{"formula": "monoclinic hafnium(IV) oxide", "case": "Ti(Hf)–Si(Hf) center, charge -1, spin 1/2, about C1 symmetry, nucleus: O with 1 Ti at 2.01 Å and 2 Hf at 2.06 to 2.10 Å, 2.01 Å from the atom with the most spin", "xc": "DD-PBE0 on HSE06 geometries", "Fermi contact hyperfine coupling a_iso of ¹⁷O [MHz]": 4.28, "axial component of the ¹⁷O hyperfine tensor, (A∥ − A_iso)/2 [MHz]": -2.19, "CQ(¹⁷O) [MHz]": -1.14, "atomic spin population (Voronoi partitioning) [electrons]": 0.011}
{"formula": "amorphous Ga-Zn oxide (Ga:Zn = 1:2)", "case": "Zn atom (bonded to 3 O and 1 H; to 4 O without the defect; 1.97 Å from the defect) at an O vacancy holding one H (charge +1; as H on metal; the missing O was bonded to 1 Ga and 3 Zn; nearest metals Ga at 1.9 Å, Zn at 2.0 Å, Zn at 2.5 Å, Zn at 2.6 Å and Zn at 3.5 Å)", "xc": "r²SCAN", "remark": "not checked against measurements; a learned potential made the glass; without the cell's charged background, about 0.2 eV higher per unit of positive charge; with the core hole its sign may differ", "initial-state chemical shift of the Zn 1s binding energy from its mean in the defect-free film [eV]": 0.61, "initial-state contribution to the Zn 1s binding energy shift, referenced to the same atom with no defect present [eV]": 0.75}
{"formula": "lutetium-doped tetragonal ZrO2 (space group P42/nmc) with Lu on 6.25% of its cation sites and compensating vacancies on 1.56% of its O sites", "case": "epitaxially strained to the (001) plane of the polar phase at -2% biaxial strain, in its own lowest-energy orientation, single Zr30Lu2O63 SQS", "xc": "GGA-PBEsol", "remark": "the same calculation in r2SCAN+rVV10 missed its lab check", "relative energy (polar Pca2_1 film = 0) [meV per formula unit]": -9.7}
{"formula": "4H-carborundum", "case": "Mg(Si)–As(Si) center, 4H polytype, charge 0, spin 1/2, on the quasi-cubic site of Si and the quasi-cubic site of Si, about C1 symmetry, nucleus: Mg with 4 C at 2.06 to 2.17 Å, part of the defect, 2.17 Å from the atom with the most spin", "xc": "PBEsol on HSE06 geometries", "e²qQ/h for ²⁵Mg [MHz]": 11.9, "atomic spin population (Voronoi partitioning) [electrons]": 0.045}
{"formula": "amorphous InGaZnO4 (cooled at 3 K/ps)", "case": "H atom (of a hydroxyl; nearest O at 0.968 and 2.22 Å; its O has Zn at 2.08 Å (which has 3 O), In at 2.15 Å (6 O), In at 2.43 Å (6 O)) at interstitial H (charge -1; as a hydroxyl; nearest metals Zn at 2.5 Å, In at 2.6 Å, In at 2.7 Å, In at 2.7 Å and In at 2.7 Å)", "xc": "HSE06 on r²SCAN geometries", "remark": "such values missed their lab check, which had only other elements; a learned potential made the glass; metals trap two of the electrons, and in HSE06 such forms are almost never as stable as charge +1; includes a lasting rearrangement of the glass", "²H QCC (C_Q) [MHz]": 0.292, "η (EFG)": 0.03}
{"formula": "bare α-Al2O3 (0001) substrate", "case": "surface Al atom (bonded to 3 O, and to Cl of the adsorbate; 0.3 Å above the adsorbate-free surface's top heavy atom; one of 3 alike) beside reacted WCl6 (split into Cl5OW (with O from the slab, on Al) and Cl (on Al)), surface coverage 0.73 nm⁻²", "xc": "PBEsol ΔSCF on r²SCAN+rVV10 geometries", "remark": "its lab check passed, but had no case like this; other products may be lower", "Al 2p3/2 BE shift from the substrate signal [eV]": -0.03}
{"formula": "a single Hf adatom on monolayer 1T-SnS2", "xc": "transition-state theory on rev-vdW-DF2", "remark": "the same calculation in r2SCAN+rVV10 missed its lab check on barriers; the prefactor is assumed, and may be tenfold off", "hopping rate per path in the easiest direction at 25 °C [s⁻¹]": 0.054, "hopping rate per path in the easiest direction at 100 °C [s⁻¹]": 45, "hopping rate per path in the easiest direction at 250 °C [s⁻¹]": 110000, "hopping rate per path in the easiest direction at 400 °C [s⁻¹]": 8.3e+06}
{"formula": "(C5H5)Hf[N(CH3)2]3 adsorbed on a bare Rh(111) slab", "case": "intact molecule, surface coverage 1.01 nm^-2", "xc": "rev-vdW-DF2", "remark": "partly dissociated, with a bond stretched by over 18%", "closest bonding distance of adsorbate Hf to surface Rh [Å]": 2.62}
{"formula": "InAlP2", "sg": "P-4m2", "case": "Pd on Al's site", "xc": "DD-RSH-CAM", "d_min(Pd–P), q = -2 [Å]": 2.40, "off-center distance of the Pd dopant, charge state -2 [Å]": 0.01}
{"formula": "H interstitial in amorphous SnO2", "case": "per-site values, averaged", "xc": "DD-PBE0", "remark": "a learned potential made the glass; not checked against measurements; leaves out levels buried in the valence band, so may be too shallow; some of its traps are shallow in r2SCAN, and may ionise in a larger cell", "occupied defect-level position referred to E_CBM (Kohn-Sham), q = -1, as a hydroxyl beside two trapped electrons [eV]": -1.64}
{"formula": "amorphous indium gallium oxide with an atomic In:Ga ratio of 2:1", "case": "O atom (bonded to 3 In and 1 Ga; to 2 In and 1 Ga without the defect; 3.33 Å from the defect) at an O vacancy holding one H (charge -1; as H on metal; the missing O was bonded to 3 In and 1 Ga; nearest metals In at 1.9 Å, Ga at 2.1 Å, In at 2.1 Å, In at 2.6 Å and In at 3.3 Å)", "xc": "LAK on r²SCAN geometries", "remark": "such values missed their lab check; a learned potential made the glass; the structure isn't a minimum in HSE06; it may ionize in a larger cell; metals trap two of the electrons, and in HSE06 such forms are almost never as stable as charge +1", "¹⁷O quadrupolar coupling constant C_Q [MHz]": 3.47}
{"formula": "Ta2Si (ditantalum silicide)", "sg": "I4/mcm", "xc": "PBEsol + non-self-consistent spin-orbit coupling on rescaled r²SCAN geometries", "remark": "not checked against measurements", "bulk Sharvin conductance per unit area in the [010] direction at 300 K [×10¹⁵ S/m²]": 0.257}
{"formula": "amorphous In-Ga-Zn-O (In:Ga:Zn = 2:1:2)", "case": "O atom (bonded to 1 In and 3 Zn at 2.00 to 2.19 Å), defect-free, melt-quenched sample 7", "xc": "LAK on r²SCAN geometries", "remark": "such values missed their lab check; a learned potential made the glass", "¹⁷O quadrupolar coupling constant C_Q [MHz]": -2.36}
{"formula": "rutile titanium(IV) oxide", "case": "Pd(Ti) center, net spin moment: 0 μB for charge 0, 1 μB for charge -1", "xc": "HISS", "remark": "depends on the cell's size; such barriers missed their lab check, and real ones can be far lower", "classical barrier to electron trapping by the defect in charge state 0, from configuration-coordinate curves [eV]": 0.19, "Marcus electron-capture barrier, q = 0 [eV]": 0.14}
{"formula": "HF-adsorbed α-quartz SiO2(0001) (4.9 molecules/nm², initially bare with Si–O–Si termination)", "case": "1.44 nm^2 surface supercell", "xc": "rev-vdW-DF2//r²SCAN+rVV10", "remark": "a rebuilt layer, which a real surface needn't reach", "vacuum level shift relative to the unmodified surface, referenced to the electrostatic potential deep in the slab [eV]": -0.03}
{"formula": "(0001) surface of β-Si3N4 bearing 6.0 NH2 and 6.0 NH per square nanometer", "case": "band of the wag of CH2 bonded to two C (mixed with the C-C stretch of CH2 bonded to two C; C-C stretch of CH bonded to two C and Ru; the lower in wavenumber of 2 such; one mode per cell) at the reacting site after the step Ru(chd)(CO)3 → Ru(chd)(CO)2* + CO (chd = 1,3-cyclohexadiene), supercell cross-section 1.5 nm²", "xc": "r²SCAN+rVV10", "remark": "the product may have lower forms", "proportion of the band due to the named motion [%]": 39}
{"formula": "Si (elemental silicon)", "case": "C(i)–Al(Si) center, spin magnetic moments of 1 and 0 μB in charge states 0 and -1, respectively, metastable in charge state 0", "xc": "HSE", "mass-weighted displacement ΔQ between charge states 0 and -1 [amu^½ Å]": 0.94, "ΔR_max between charge states 0 and -1 [Å]": 0.10}
{"formula": "PtSi (platinum monosilicide)", "sg": "Pnma", "case": "Cl(i) center, with one platinum atom dislodged from its original site", "xc": "RPBE", "remark": "not checked against measurements; the crystal distorts easily, so it may depend on the cell; may depend on the cell's size", "formation energy relative to the most stable Cl site in the extreme Pt-rich limit, where a native defect has zero formation energy [eV]": 2.49, "formation energy relative to the most stable Cl site in the extreme Si-rich limit, where a native defect has zero formation energy [eV]": 2.18, "relative formation energy of Cl (most stable site = 0) at chemical potentials midway between the two limits [eV]": 2.20}
{"formula": "alpha-dibismuth tritelluride", "case": "Fe(Bi) center, growth conditions chosen to minimise the dopant's formation energy, chemical potentials of -0.1 eV (Fe) and -0.52 eV (Bi) referenced to the elements", "xc": "r²SCAN+rVV10 with HSE06 band edges", "remark": "not checked against measurements", "formation energy at the VBM for charge state -1 [eV]": 1.04, "formation energy at the VBM for charge state -2 [eV]": 2.17, "defect formation energy at mid-gap [eV]": 0.62}
{"formula": "subsurface interstitial O under the Pd(111) surface", "case": "the most weakly bound atom of an adsorbed layer of 10.1 O atoms/nm² (6 per cell), with the others left on the surface, most stable site up to 2.15 Å deep", "xc": "rev-vdW-DF2", "remark": "a host atom moved far off its site; metastable, as a structure with a displaced host atom lies lower", "lowest of three vibrational eigenfrequencies with only the O atom free to move [cm⁻¹]": 411, "O vib. freq. (fixed host, 2nd highest of 3 modes) [cm⁻¹]": 524, "wavenumber ν̃ of the highest of three localised oxygen vibrations in a static lattice [cm⁻¹]": 613}
{"formula": "bilayer of GaSe-type Ga2SeTe (Se-Ga-Ga-Te from the bottom) on SnSe2 in AbC BccB stacking", "case": "stacking sequence read from the bottom up, capital letters denote anions, lattice-matched by strain", "xc": "LDA", "remark": "not checked against measurements; rough, as the gap is nearly or fully closed", "VBM energy with the top-side vacuum level set to zero [eV]": -5.007, "energy of the conduction band bottom with the top-side vacuum level set to zero [eV]": -4.994}
{"formula": "pristine ruthenium (0001) substrate", "case": "N atom (bonded to H, C and Si; one of 2 alike) of intact adsorbed SiH2(NHtBu)2, surface coverage 0.63 nm⁻²", "xc": "RPBE ΔSCF on r²SCAN+rVV10 geometries", "remark": "its lab check passed, but had no case like this; at best metastable, as a reacted form is lower", "N 1s binding energy (referenced to the Fermi level, calibrated to one measured line) [eV]": 397.88}
{"formula": "atomic iodine adsorbed on platinum (111)", "xc": "optB88-vdW//rev-vdW-DF2", "remark": "the same calculation in rev-vdW-DF2 missed its lab check on binding energies", "adsorption free energy in the harmonic approximation at 200 °C and 10 Pa [eV]": -1.86, "adsorption free energy in the harmonic approximation at 300 °C and 10 Pa [eV]": -1.65, "adsorption free energy in the harmonic approximation at 400 °C and 10 Pa [eV]": -1.44}
{"formula": "Zn_i in amorphous Zr2Al2O7", "case": "defect charge +2, ensemble average over cells", "xc": "r²SCAN", "remark": "a learned potential made the glass", "atoms-in-molecules charge of Zn in the pre-migration state [e]": 1.33, "N↑ − N↓ in the initial state of migration [μ_B]": 0.0, "closest-atom distance from Zn at the starting site for migration [Å]": 1.97, "E_strain of the glass (initial state of migration) [eV]": 2.37}
{"formula": "aqueous Si–N bond cleavage in Si(NH2)2(OH)-NH2 (Si3N4 cluster model) by H2O with the assistance of NH3", "case": "3 added explicit waters, c(etchant) = 1 mol/L, associative path instead of the lowest path located", "xc": "r²SCAN-D4/SMD//B3LYP-D4", "remark": "this method missed its lab check; ωB97M-V's Si-N barriers are far below those from measured etch rates", "free energy of activation ΔG_act (25 °C, max. rise from reactants or any prior minimum) [kJ/mol]": 48.7}
{"formula": "[Ag(C3H3N2)2]− in water", "case": "linear, singlet, ligand bound by 2 ring N; ligand, in any protonation state: imidazole", "xc": "ωB97M-V/SMD//B3LYP-D4 with no outer waters", "Wiberg bond order between silver and the coordinated ring nitrogen": 0.32}
{"formula": "Si4O5N2 on Si(001)", "case": "O atom (bonded to 2 Si at 1.60 to 1.61 Å with an angle of 153°; 3.2 Å from the defect's centre; 2.8 Å into the amorphous Si4O5N2 from the interface) at a Si dangling bond (backed by three Si, a model of the Pb1 centre) with added F (charge 0; 0.4 Å into the Si from the interface) in a stack", "xc": "r²SCAN ΔSCF on HSE06 geometries", "remark": "atoms' shifts narrowly missed their lab check; one small model of the interface", "ΔEB(O 1s) referenced to the average line position inside the a-Si4O5N2 layer without the defect [eV]": -0.40}
{"formula": "pristine Mo(110) slab", "case": "band of the antisymmetric C-H stretch of CH3 bonded to three Mo (one mode per cell) at the reacting site after the step GaMe3 → GaMe2* + Me*, supercell cross-section 1.1 nm²", "xc": "r²SCAN+rVV10", "remark": "such values missed their lab check in r2SCAN+rVV10; the product may have lower forms", "vibrational frequency in the harmonic approximation [cm⁻¹]": 2751, "ν_anh (Morse estimate) [cm⁻¹]": 2609, "harmonic frequency with H replaced by D [cm⁻¹]": 2028}
{"formula": "wurtzite-type AlN substituted with magnesium on 6.25% of the cation sites and compensating nitrogen vacancies on 2.08% of the nitrogen sites", "case": "zero pressure, single Al45Mg3N47 SQS realization, uniform (no nucleation or domain walls) switching through the layered hexagonal structure", "xc": "HSE06 on r²SCAN+rVV10 geometries", "computed band gap (at the transition state) [eV]": 1.80}
{"formula": "beta-gallium sesquioxide", "case": "Sn(Ga)–Ca(Ga) center, minimum-energy configuration at every charge state", "xc": "HSE", "remark": "not checked against measurements", "formation energy relative to the unstrained crystal at -1.5% hydrostatic volume strain, defect charge 0 [meV]": 309, "formation energy relative to the unstrained crystal at +1.5% hydrostatic volume strain, defect charge 0 [meV]": -305, "strain-induced shift in formation energy under -2% in-plane biaxial strain on (001), charge state q = 0 [meV]": 609, "strain-induced shift in formation energy under +2% in-plane biaxial strain on (001), charge state q = 0 [meV]": -639, "formation energy change ΔE_form of the defect in charge state 0 (uniaxial stress ∥ [100], -1% strain) [meV]": 64, "formation energy change ΔE_form of the defect in charge state 0 (uniaxial stress ∥ [100], +1% strain) [meV]": -64}
{"formula": "clean Si(001)-(2×1) surface with Ge as the topmost atomic layer", "case": "neutral As atom on Si's site, periodic surface cell, 2.36 nm²", "xc": "r²SCAN+rVV10", "remark": "this method missed its lab check; may include the trapping of the dopant's carrier; the reference's carrier lies at the surface, so it depends on that one's depth", "E_seg(9→2), negative = favourable [eV]": -0.55}
{"formula": "(SH + H)/Ge(100)-(2×1) with one pair on every dimer and all pairs oriented alike along the row", "case": "band of the antisymmetric Hf-Cl stretch of Cl bonded to Hf (one mode per cell) at the reacting site after the step S-H* + HfCl4 → S-HfCl3* + HCl, supercell cross-section 1.3 nm²", "xc": "GGA-PBEsol", "remark": "the product may have lower forms", "vibrational frequency in the harmonic approximation [cm⁻¹]": 331}